Calculations on a nearest-neighbor S(O)–Ta(Hf) pair in m-HfO2 (charge 0, spin 1/2, on the O site with 3 Hf at a mean 2.08 Å, about C1 symmetry, nucleus: Hf with 6 O at 2.04 to 2.34 Å and 1 S at 2.38 Å, 4.43 Å from the atom with the most spin) with HSE06 (remark: hardly checked against measurements for such a metal; the isotropic part lacks core polarization) yield an isotropic component of the ¹⁷⁷Hf hyperfine tensor of 21.2 MHz and a ¹⁷⁷Hf anisotropic hyperfine parameter b (A∥ = a + 2b) of 1.12 MHz.